Calculations on the (10-10) surface of Cu1 Sb3 Ti5 in #193 with r2SCAN meta-GGA yield an E_vac − E_F of 4.3 eV.
Calculations on the (001) surface of O5 Ti4 in #87 with GGA-PBEsol yield an E_vac − E_F of 2.3 eV.
Calculations on the (132) surface of LaTi7Ta8C16 in P-1 with GGA-PBEsol yield an E_vac − E_F of 3.5 eV.
Calculations on the (110) surface of Al1 O1 Zr3 in #221 with r²SCAN+rVV10 yield an E_vac − E_F of 3.3 eV.
With r2SCAN meta-GGA, we obtain for the (102) surface of GdNi2Sn2 in P4/nmm an E_vac − E_F of 4.2 eV.
Calculations on the (101) surface of ThPt2Al2 in P4/nmm with r2SCAN meta-GGA yield an E_vac − E_F of 3.5 eV.
With r2SCAN meta-GGA, we obtain for the (0001) surface of Hf1 N1 Ti1 in #164 an E_vac − E_F of 4.6 eV.
With r²SCAN+rVV10, we obtain for the (001) surface of As2 Cd1 Sn2 in #141 an E_vac − E_F of 4.0 eV.
Calculations on the (112) surface of Mo3 Nb4 Ru1 in #47 with r2SCAN meta-GGA yield an E_vac − E_F of 4.5 eV.
With r2SCAN meta-GGA, we obtain for the (201) surface of FeCoGe4 in Cmmm an E_vac − E_F of 4.6 eV.
Calculations on the (100) surface of O3 Os1 Pb1 in #227 with r²SCAN+rVV10 yield an E_vac − E_F of 4.0 eV.
Calculations on the (112) surface of SnTe2 in I4/mcm with r²SCAN+rVV10 yield an E_vac − E_F of 4.4 eV.
Calculations on the (10-14) surface of Cs6K7 in P63/mmc with r²SCAN+rVV10 yield an E_vac − E_F of 2.1 eV.
Calculations on the (110) surface of Mg1 Ni2 Y2 in #127 (NSP calculation) with r2SCAN meta-GGA yield an E_vac − E_F of 3.3 eV.
Calculations on the (010) surface of Cd7 Hg8 O16 Y1 in #12 with r2SCAN meta-GGA yield an E_vac − E_F of 3.6 eV.
With r²SCAN+rVV10, we obtain for the (411) surface of RhAu8 in I4/mmm an E_vac − E_F of 5.2 eV.
Calculations on the (211) surface of Nb4 Si3 W1 in #140 with r2SCAN meta-GGA yield an E_vac − E_F of 4.3 eV.
Calculations on the (116) surface of Hf1 Ni2 Si2 in #139 (NSP calculation) with r2SCAN meta-GGA yield an E_vac − E_F of 4.3 eV.
With r2SCAN meta-GGA, we obtain for the (211) surface of Ge7 Ru3 in #229 an E_vac − E_F of 4.6 eV.
With r2SCAN meta-GGA, we obtain for the (041) surface of Zr3Ni2Ge3 in Cmcm (no spin) an E_vac − E_F of 3.6 eV.
With r2SCAN meta-GGA, we obtain for the (211) surface of Al1 Nb6 Os1 in #200 an E_vac − E_F of 4.0 eV.
Calculations on the (103) surface of Ba1 Rh2 Sn2 in #139 with GGA-PBEsol yield an E_vac − E_F of 3.8 eV.
Calculations on the (101) surface of LaAgAl2 in Cmcm with r2SCAN meta-GGA yield an E_vac − E_F of 3.7 eV.
With RPBE, we obtain for the (001) surface of Bi1 In1 Sn2 in #59 an E_vac − E_F of 3.9 eV.